Computed values

volume diffusion of arsenic in rhodium by r2SCAN meta-GGA (remark: this method missed its lab check) => E_m(As_Rh–V_Rh) 1.32 eV